{"formula": "Cs3CaGe2Br9", "sg": "P-3m1, #164", "xc": "r2SCAN+rVV10 shifted to the HSE06 gap", "n_o(589 nm)": 2.24, "refractive index at 589 nm for light polarized along c": 2.22}
{"formula": "Ca2CoPoO6", "sg": "P21/c, #14", "xc": "r2SCAN+U shifted to the HSE06 gap", "refractive index at 589 nm in a direction 7° from the a axis": 2.66, "principal refractive index at 589 nm (13° from b)": 2.70, "index of refraction at 589 nm for light polarized 43° from the c-axis": 2.73}
{"formula": "Sr3GeSe4", "sg": "Pmm2", "xc": "r2SCAN+rVV10 shifted to the HSE06 gap", "index of refraction along a at a wavelength of 589 nm": 3.02, "refractive index along the b axis at 589 nm": 2.78, "refractive index at 589 nm for light polarized along c": 2.53}
{"formula": "CsNi(CN)2Br", "sg": "I4/mmm, #139", "xc": "r2SCAN shifted to the HSE06 gap", "n_o(589 nm)": 1.82, "refractive index at 589 nm for light polarized along c": 1.90}
{"formula": "Tl4Nd3DyS8", "sg": "R-3m", "xc": "r2SCAN+rVV10 shifted to the HSE06 gap", "n_o(589 nm)": 2.76, "refractive index at 589 nm for light polarized along c": 2.81}
{"formula": "BaCuCrSe3", "sg": "P21/m, #11", "xc": "r2SCAN shifted to the HSE06 gap", "refractive index at 589 nm in a direction 23° from the a axis": 3.16, "refractive index along the b axis at 589 nm": 3.37, "index of refraction at 589 nm for light polarized 41° from the c-axis": 3.59}
{"formula": "Cd2MnNbO6", "sg": "C2/m, #12", "xc": "r2SCAN+U shifted to the HSE06 gap", "index of refraction at 589 nm for light polarized 59° from the c-axis": 2.26, "refractive index along the b axis at 589 nm": 2.34, "refractive index at 589 nm in a direction 26° from the a axis": 2.42}
{"formula": "CsNbO(SO4)2", "sg": "Pnma", "xc": "r2SCAN shifted to the HSE06 gap", "index of refraction along a at a wavelength of 589 nm": 1.69, "refractive index along the b axis at 589 nm": 1.71, "refractive index at 589 nm for light polarized along c": 1.73}
{"formula": "MgCrV(PO4)2(OH)2", "sg": "P-1, #2", "xc": "r2SCAN+U shifted to the HSE06 gap", "refractive index at 589 nm in a direction 50° from the a axis": 1.72, "refractive index at 589 nm in a direction 41° from the a axis": 1.75, "principal refractive index at 589 nm (13° from b)": 1.80}
{"formula": "TlCuBr5", "sg": "C2/c, #15", "xc": "r2SCAN+rVV10 shifted to the HSE06 gap", "refractive index at 589 nm for light polarized along c": 1.53, "refractive index n at 589 nm for polarisation normal to (100)": 2.60, "refractive index along the b axis at 589 nm": 2.74}
{"formula": "CsTl2MgF5", "sg": "Immm, #71", "xc": "r2SCAN shifted to the HSE06 gap", "index of refraction along a at a wavelength of 589 nm": 1.82, "refractive index along the b axis at 589 nm": 1.78, "refractive index at 589 nm for light polarized along c": 1.76}
{"formula": "Rb2ThCl4F2", "sg": "C2/m, #12", "xc": "r2SCAN+rVV10 shifted to the HSE06 gap", "index of refraction at 589 nm for light polarized 48° from the c-axis": 1.62, "refractive index at 589 nm in a direction 37° from the a axis": 1.68, "refractive index along the b axis at 589 nm": 1.70}
{"formula": "BaGa2SnS6", "sg": "C2/c, #15", "xc": "r2SCAN+rVV10 shifted to the HSE06 gap", "refractive index at 589 nm in a direction 46° from the a axis": 2.69, "refractive index along the b axis at 589 nm": 2.70, "index of refraction at 589 nm for light polarized 28° from the c-axis": 2.83}
{"formula": "Pr2ZrSe5", "sg": "Pnma, #62", "xc": "r2SCAN shifted to the HSE06 gap", "index of refraction along a at a wavelength of 589 nm": 3.47, "refractive index along the b axis at 589 nm": 3.67, "refractive index at 589 nm for light polarized along c": 3.44}
{"formula": "LiThBiS", "sg": "P4/nmm, #129", "xc": "r2SCAN shifted to the HSE06 gap", "n_o(589 nm)": 4.70, "refractive index at 589 nm for light polarized along c": 4.48}
{"formula": "CsAgCeBr6", "sg": "P-31c, #163", "xc": "r2SCAN+rVV10 shifted to the HSE06 gap", "n_o(589 nm)": 3.11, "refractive index at 589 nm for light polarized along c": 2.14}